Al5BN6 in R3, under uniaxial strain of -1.2% in the [0001] direction / GGA-PBEsol / mean lateral strain ε_lat: 0.261 %